Formula & Symmetry & Case & Functional & Longest distance from As to its first shell of neighbours [Å] & Strain normal to the (010) plane [%] \\
\hline
Ga3InN3As & Cm & under biaxial strain of +2% in the (010) plane & r²SCAN & 2.570 & -1.261 \\